Computed values

1. YFe2 (space group Fd-3m): HISS calculated band gap E_g 0.00 eV
2. AgBa2Fe2N3 (space group Cc): DFT (PBEsol) V/N 16.8 A^3/atom
3. D023 MnPd3 (space group I4/mmm), -3% biaxial strain in the (001) plane: DFT (PBEsol) magnetization M 1.15 Bohr magnetons per atom
4. PdAg2Sn4 (space group C2/m): DFT (r2SCAN) V/N 22.4 A^3/atom
5. LaSn (space group Cmcm), +3% shear strain between [100] and [010]: hybrid DFT (HSE06) calculated band gap E_g 0.00 eV
6. VCrIr6 (space group P4/mmm): EV93 magnetization M 0.19 Bohr magnetons per atom
7. YHfTaO6 (space group P-31c): SevenNet-l3i5 (machine-learned potential) c44 74.13 GPa, Poisson's ratio from the Hill-averaged bulk and shear moduli 0.291, longitudinal sound speed in the polycrystalline material 5.700 km/s, isotropic aggregate V_S 3.095 km/s, θ_D^el 432.3 K
8. HfZr2Mg3 (space group I4/mmm), -3% biaxial strain in the (110) plane: DFT (r2SCAN) cell length a 5.003 Å, unit cell dimension c 20.43 Å, D_calc 5.652 g cm⁻³, average nearest-neighbor distance 3.016 Å, shortest center-to-vertex distance in the Mg coordination polyhedron 3.012 Å, maximum first-shell bond length around magnesium 3.034 Å